First-principles data

PtZr2S6 in No. 164; TASK; harmonic mean of the directional hole effective masses: 1.066 m_e